DFT results

rhombohedral Y2NS (R3m, no. 160) by HSE => formation energy from the elements -1.9 eV atom⁻¹
LiYSSe (R3m) by GGA-PBEsol => formation energy from the elements -1.8 eV atom⁻¹
SrHg2Mg2 (I4/mmm) by HSE => formation energy from the elements -0.4 eV atom⁻¹
tetragonal BeCdSi2As4 (I-4, no. 82) by r²SCAN => formation energy from the elements -0.2 eV atom⁻¹
orthorhombic NiSn4 (Fmmm, no. 69) by r²SCAN => formation energy from the elements 0.0 eV atom⁻¹
TiRh4 (I4/m) by GGA-PBEsol => formation energy from the elements -0.4 eV atom⁻¹
tetragonal NiPd4Al5 (P4/mmm, no. 123) by r²SCAN => formation energy from the elements -0.8 eV atom⁻¹
orthorhombic NbRu3RhAl3 (Amm2, no. 38) by optB88-vdW (remark: doubtful: it includes the strain energy of another functional's geometry) => formation energy from the elements -0.7 eV atom⁻¹